Compound, Space group, Case, Method, Remark, Result
cubic Au, No. 225, "He interstitial at the 1/2⟨110⟩ edge dislocation, slip vector 1/2⟨110⟩ on (111), line sense along ⟨112⟩, one defect per 10.0 Å of dislocation length", RPBE on PBEsol geometries, the same calculation in r2SCAN missed its lab check in other metals, "defect–dislocation binding energy, positive for attraction 1.19 eV"
hydroxylated α-Al2O3(0001) (15.3 bridging OH/nm²), -, "Si atom (in a molecule with no bond to the surface; bonded to N and 3 C) of intact adsorbed SiMe3(NEt2), surface coverage 0.73 nm⁻²", PBEsol ΔSCF on r2SCAN+rVV10 geometries, "its lab check passed, but had no case like this", "Si 2p3/2 core ionization energy (relative to the vacuum level of the surface with no adsorbate, calibrated using one experimental peak) 105.12 eV"
"Si(100) (2×1) surface with two H per dimer, one on each dimer atom", -, "reaction Si-H* + SbCl3 → Si-SbCl2* + HCl (ligand exchange on a hydrogen-ended surface), 1.18 nm² slab cell", rev-vdW-DF2//r2SCAN+rVV10, not checked against measurements, "adsorption energy before reaction (negative if bound) -0.39 eV; net reaction energy including product desorption, from separated reactants to separated products 0.07 eV; E_rxn with the gaseous product still adsorbed, relative to the separated reactants -0.01 eV; energy cost of desorbing the gaseous product from the surface 0.08 eV"
"SnS-type monolayer of Ge2STe (Ge and S above, Ge and Te below)", -, "polar input structure, geometry optimized", HSE06 on r2SCAN+rVV10 geometries, not checked against measurements; another form is lower than the polar one, calculated bandgap energy 1.40 eV
RhCl3(ads) → RhCl2(ads) + Cl(ads) over Cl-precovered (5.9 per nm²) Al/Rh-terminated RhAl(110), -, simulation cell of 1.01 nm² in the surface plane, RPBE//rev-vdW-DF2, the saddle has no imaginary mode on a rigid slab; any barrier to entering the layer is left out, ETS − E(gas-phase reactant) -1.11 eV
cubic Sc2O3, Ia-3, "N on O's site next to a vacancy of O, charge -1, C1 symmetry", r2SCAN, -, average N–Sc bond length over 4 bonds to the defect N 2.069 Å; total spin magnetic moment 0 μB
h-BN, P63/mmc, "N on B's site next to interstitial H, at the measured lattice, charge 0, spin 1/2, about Cs symmetry, nucleus: H with 1 N at 1.00 Å, part of the defect, 1.99 Å from the atom with the most spin", HSE06, -, ¹H principal hyperfine coupling constant (smallest in magnitude) 1.09 MHz; intermediate-magnitude principal value of the ¹H hyperfine tensor -2.59 MHz; strongest principal component of the ¹H hyperfine interaction 19.3 MHz
"ZrO2 (polar orthorhombic, No. 29) doped with V on 3.12% of cation sites and N on 1.56% of anion sites", -, "stress-free, single Zr31VO63N special quasirandom structure, lowest-barrier path found without constraints for polarization reversal in 32 formula units", r2SCAN+rVV10, -, average volume per cation in the transition-state structure 33.93 Å³; calculated bandgap energy (at the transition state) 2.67 eV
gaseous ClF4, -, name: chlorine tetrafluoride, binary-encounter-Bethe (BEB) theory on G0W0 levels//ωB97X-D3(BJ), not checked against measurements, electron-impact TICS at 15 eV 0.0762 Å²; electron-impact TICS at 20 eV 1.04 Å²; electron-impact TICS at 30 eV 3.42 Å²; electron-impact TICS at 50 eV 6.14 Å²; electron-impact TICS at 70 eV 7.33 Å²; electron-impact TICS at 100 eV 7.89 Å²
β-Ga2O3, No. 12, "carbon–vacancy defect pair (C_O–Va_O), charge -1, spin 1/2, on the O site with 3 Ga at a mean 1.91 Å and the O site with 4 Ga at a mean 2.01 Å, about Cs symmetry, nucleus: Ga with 3 O at 1.86 to 1.89 Å, with the most spin", HSE06, this charge is never the stable one; the isotropic part lacks core polarization, "Fermi contact term for ⁶⁹Ga 3193 MHz; b(⁶⁹Ga) (axial hf term, A∥ = a + 2b) 86.4 MHz"
bare W(110), -, "Cl atom (in Cl2Nb; bonded to Nb, and to W of the surface; one of 2 alike) of reacted NbCl5 (split into Cl2Nb (on W) and 3 × Cl (on W)), coverage 0.88 per nm²", PBEsol ΔSCF on r2SCAN+rVV10 geometries, not checked against measurements; other products may be lower, "ΔEB(Cl 2p3/2) + Φ(adsorbate-free surface), relative to the average over 5 Cl bonded to Nb in gaseous NbCl5 -1.77 eV"
amorphous InGaZnO4 surface with 6.9 OH groups per nm², -, "band of the bend of OH bonded to Al and In (the lower in wavenumber of 2 such; one mode per cell) at the reacting site after the step O-AlCl2* + H2O → O-AlCl(OH)* + HCl (earlier: AlCl3 monomer binds at O-H and loses Cl as HCl), lateral cell size 1.2 nm²", PBEsol, "such values missed their lab check in r2SCAN+rVV10; one small patch, and a learned potential made the glass; the product may have lower forms", harmonic wavenumber 925 cm-1